Computed values

Crystal & Space group & Case & Method & Remark & Result \\
\hline
orthorhombic Ca$_2$MgPd$_2$ intermetallic & Immm, no. 71 & monocrystalline with (001) top facet, current flow along [100], zero surface specularity & r²SCAN + a Boltzmann size-effect model & not checked against measurements; its bulk resistivity comes from a calculation that missed its lab check & square-wire resistivity at 295 K and 5 nm linewidth 23.8 micro-ohm cm; square-wire resistivity at 295 K and 10 nm linewidth 15.0 micro-ohm cm; square-wire resistivity at 295 K and 20 nm linewidth 10.4 micro-ohm cm \\
tetragonal Pt$_2$CdZn intermetallic & P4/mmm, no. 123 & monocrystalline with (110) top facet, current flow along [1$\bar{1}$0], zero surface specularity & r²SCAN + a Boltzmann size-effect model & not checked against measurements; its bulk resistivity comes from a calculation that missed its lab check & square-wire resistivity at 295 K and 5 nm linewidth 29.8 micro-ohm cm; square-wire resistivity at 295 K and 10 nm linewidth 16.9 micro-ohm cm; square-wire resistivity at 295 K and 20 nm linewidth 10.3 micro-ohm cm \\
C11b molybdenum disilicide & - & orientation-averaged, single crystal, diffuse surface scattering (p = 0) & r²SCAN + a Boltzmann size-effect model & not checked against measurements; its bulk resistivity comes from a calculation that missed its lab check & square-wire resistivity at 295 K and 5 nm linewidth 139 micro-ohm cm; square-wire resistivity at 295 K and 10 nm linewidth 77.7 micro-ohm cm; square-wire resistivity at 295 K and 20 nm linewidth 46.5 micro-ohm cm; square-wire resistivity at 295 K and 50 nm linewidth 27.7 micro-ohm cm \\
AuCu3-type Pd$_3$Sc & - & monocrystalline with (111) top facet, current flow along [10$\bar{1}$], zero surface specularity & r²SCAN + a Boltzmann size-effect model & not checked against measurements; its bulk resistivity comes from a calculation that missed its lab check & square-wire resistivity at 295 K and 5 nm linewidth 42.3 micro-ohm cm; square-wire resistivity at 295 K and 10 nm linewidth 27.5 micro-ohm cm; square-wire resistivity at 295 K and 20 nm linewidth 19.5 micro-ohm cm \\
tetragonal strontium silver germanide SrAg$_2$Ge$_2$ & I4/mmm, no. 139 & orientation-averaged, single crystal, diffuse surface scattering (p = 0) & PBEsol + a Boltzmann size-effect model & not checked against measurements; its bulk resistivity comes from a calculation that missed its lab check & square-wire resistivity at 295 K and 5 nm linewidth 43.4 micro-ohm cm; square-wire resistivity at 295 K and 10 nm linewidth 27.9 micro-ohm cm; square-wire resistivity at 295 K and 20 nm linewidth 20.0 micro-ohm cm; square-wire resistivity at 295 K and 50 nm linewidth 15.3 micro-ohm cm \\
D019 Ir$_3$Mo & - & single-crystalline, (10$\bar{1}$0) top surface, in-plane current with I ⟂ [0001], specularity parameter p = 0 at all surfaces & r²SCAN + a Boltzmann size-effect model & not checked against measurements; its bulk resistivity comes from a calculation that missed its lab check & square-wire resistivity at 295 K and 5 nm linewidth 31.3 micro-ohm cm; square-wire resistivity at 295 K and 10 nm linewidth 23.1 micro-ohm cm; square-wire resistivity at 295 K and 20 nm linewidth 18.9 micro-ohm cm \\
hexagonal LuPdIn intermetallic & P$\bar{6}$2m, no. 189 & orientation-averaged, single crystal, diffuse surface scattering (p = 0) & PBEsol + a Boltzmann size-effect model & not checked against measurements; its bulk resistivity comes from a calculation that missed its lab check & square-wire resistivity at 295 K and 5 nm linewidth 87.1 micro-ohm cm; square-wire resistivity at 295 K and 10 nm linewidth 66.5 micro-ohm cm; square-wire resistivity at 295 K and 20 nm linewidth 56.2 micro-ohm cm; square-wire resistivity at 295 K and 50 nm linewidth 50.3 micro-ohm cm \\
YIr2Si2 & I4/mmm & averaged over orientations, single crystal with fully diffuse surfaces & r²SCAN + a Boltzmann size-effect model & not checked against measurements; its bulk resistivity comes from a calculation that missed its lab check & square-wire resistivity at 295 K and 5 nm linewidth 58.7 micro-ohm cm; square-wire resistivity at 295 K and 10 nm linewidth 39.5 micro-ohm cm; square-wire resistivity at 295 K and 20 nm linewidth 29.6 micro-ohm cm; square-wire resistivity at 295 K and 50 nm linewidth 23.8 micro-ohm cm \\